compound	symmetry	system	method	remark	result
trigonal AuSnSb (gold tin antimonide)	#156	-	MS-PBEl	-	D(E) averaged from about 0.2 eV below to about 0.2 eV above E$_{F}$ 0.432 states/eV per atom; average v$_{F}$ 11.26 10⁵ m/s
orthorhombic ordered Sn$_{0.375}$Si$_{0.125}$Ge$_{0.5}$	#25	at a pressure of 1.5 GPa	PBEsol	-	D(E) averaged from about 0.2 eV below to about 0.2 eV above E$_{F}$ 0.077 states/eV per atom
monoclinic InGaBAlSb$_{4}$	#6	-	LAK	-	D(E) averaged from about 0.2 eV below to about 0.2 eV above E$_{F}$ 0.025 states/eV per atom
NaIrF6	R-3	-	PBEsol	doubtful: it relaxed to a cell whose proportions differ from the given one's by over 8%	D(E) averaged from about 0.2 eV below to about 0.2 eV above E$_{F}$ 0.959 states/eV per atom; electron spin polarization in an energy window around E$_{F}$ -100 %; largest local spin magnetic moment μ$_{spin}$ 0.994 Bohr magnetons
Ir2B3	P63/mmc	-	SCAN	-	D(E) averaged from about 0.2 eV below to about 0.2 eV above E$_{F}$ 0.186 states/eV per atom
rhombohedral Ga$_{2}$In$_{3}$N$_{4}$As	#160	ε_[0001] = +1.5%, uniaxial	MS-B86bl	-	D(E) averaged from about 0.2 eV below to about 0.2 eV above E$_{F}$ 0.040 states/eV per atom
ScNbRu4	F-43m	on the lattice of ScNbCo4	r²SCAN	-	D(E) averaged from about 0.2 eV below to about 0.2 eV above E$_{F}$ 0.914 states/eV per atom
trigonal Co$_{2}$Ge$_{2}$Si	#164	-	PBEsol	-	D(E) averaged from about 0.2 eV below to about 0.2 eV above E$_{F}$ 0.490 states/eV per atom; modulus of rigidity (Hill average) 54.53 GPa; E$_{VRH}$ 147.6 GPa; C$_{11}$ 225.9 GPa; C$_{12}$ 137.4 GPa; C$_{13}$ 133.1 GPa
cubic CaLaAgGa intermetallic	#216	-	rSCAN	-	D(E) averaged from about 0.2 eV below to about 0.2 eV above E$_{F}$ 0.612 states/eV per atom; average v$_{F}$ 4.715 10⁵ m/s
ZrNiSi	P-62m	-	mBEEF	-	D(E) averaged from about 0.2 eV below to about 0.2 eV above E$_{F}$ 0.490 states/eV per atom
rhombohedral ZnSi (zinc silicide)	#166	lattice fixed to that of ZnAl	r²SCAN	-	D(E) averaged from about 0.2 eV below to about 0.2 eV above E$_{F}$ 0.371 states/eV per atom; directionally averaged bare plasma frequency 11.54 eV; ħω_p,ab 11.82 eV; free-carrier plasma energy in the c direction 10.94 eV; direction-averaged ρλ 5.633 10⁻¹⁶ Ω m²; bulk resistivity × MFP, basal plane 5.419 10⁻¹⁶ Ω m²
WNi2	Immm	+1% biaxial strain in the (001) plane	optB88-vdW	-	D(E) averaged from about 0.2 eV below to about 0.2 eV above E$_{F}$ 0.614 states/eV per atom; average v$_{F}$ 4.227 10⁵ m/s
monoclinic V$_{2}$WS$_{5}$Te	#8	lattice fixed to that of WMo$_{2}$S$_{5}$Te	r²SCAN	-	D(E) averaged from about 0.2 eV below to about 0.2 eV above E$_{F}$ 0.326 states/eV per atom; electron spin polarization in an energy window around E$_{F}$ -31.26 %; largest local spin magnetic moment μ$_{spin}$ 0.878 Bohr magnetons
AgAs3	R-3m	-	r²SCAN+D3(BJ)-ATM	-	D(E) averaged from about 0.2 eV below to about 0.2 eV above E$_{F}$ 0.460 states/eV per atom; average v$_{F}$ 9.149 10⁵ m/s
tetragonal ordered In$_{0.5}$Al$_{0.5}$Sn	#123	-	PBEsol	-	D(E) averaged from about 0.2 eV below to about 0.2 eV above E$_{F}$ 0.458 states/eV per atom
rhombohedral Lu$_{2}$In$_{2}$S (lutetium indium sulfide)	#166	-	PBEsol	-	D(E) averaged from about 0.2 eV below to about 0.2 eV above E$_{F}$ 0.535 states/eV per atom; modulus of rigidity (Hill average) 23.59 GPa; E$_{VRH}$ 63.36 GPa; C$_{11}$ 101.9 GPa; C$_{12}$ 34.58 GPa; C$_{13}$ 50.93 GPa
rhombohedral NiPd intermetallic	#166	-	PBEsol	-	D(E) averaged from about 0.2 eV below to about 0.2 eV above E$_{F}$ 1.573 states/eV per atom; average v$_{F}$ 2.647 10⁵ m/s; electron spin polarization in an energy window around E$_{F}$ -67.56 %; largest local spin magnetic moment μ$_{spin}$ 0.807 Bohr magnetons
Heusler SnNi$_{2}$Nb	-	-	HSE06	-	D(E) averaged from about 0.2 eV below to about 0.2 eV above E$_{F}$ 0.364 states/eV per atom; average v$_{F}$ 5.659 10⁵ m/s
trigonal ScTi$_{2}$N$_{3}$ (scandium titanium nitride)	#164	-	PBEsol	-	D(E) averaged from about 0.2 eV below to about 0.2 eV above E$_{F}$ 0.321 states/eV per atom; modulus of rigidity (Hill average) 190.6 GPa; E$_{VRH}$ 462.9 GPa; C$_{12}$ 133.4 GPa; C$_{13}$ 158.5 GPa; C$_{33}$ 503.6 GPa
trigonal HfSn$_{2}$Te$_{6}$ (hafnium tin telluride)	#164	under biaxial strain of +2% in the (0001) plane	BEEF-vdW	-	D(E) averaged from about 0.2 eV below to about 0.2 eV above E$_{F}$ 0.385 states/eV per atom; strain energy 5.665 meV/atom; mean in-plane stress (negative in compression) 1.204 GPa
tetragonal Sc$_{4}$SiSe$_{3}$	#139	ε_[100] = +2%, uniaxial	r²SCAN-L	-	D(E) averaged from about 0.2 eV below to about 0.2 eV above E$_{F}$ 0.447 states/eV per atom; strain energy 4.353 meV/atom; uniaxial tensile stress (negative in compression) 3.451 GPa
trigonal Sc$_{2}$HfCu$_{2}$ intermetallic	#164	lattice fixed to that of Sc$_{2}$HfIr$_{2}$	BLYP	-	D(E) averaged from about 0.2 eV below to about 0.2 eV above E$_{F}$ 1.345 states/eV per atom
tetragonal CaAuNiGe$_{2}$ (calcium gold nickel germanide)	#119	-	HSE06	-	D(E) averaged from about 0.2 eV below to about 0.2 eV above E$_{F}$ 0.394 states/eV per atom
trigonal V$_{6}$CN$_{2}$	#162	lattice fixed to that of Ta$_{6}$CN$_{2}$	PBEsol	-	D(E) averaged from about 0.2 eV below to about 0.2 eV above E$_{F}$ 0.772 states/eV per atom